Calculated properties

Within HSE06, a chromium-for-hafnium substitution in monoclinic hafnium oxide (P2_1/c) (net spin 3 μB at charge -1 and 4 μB at charge -2) (remark: such values missed their lab check) is found to have a reorganisation energy λ for q = -1, starting at the q = -2 equilibrium geometry of 2.12 eV and a reorganisation energy λ for q = -2, starting at the q = -1 equilibrium geometry of 1.34 eV.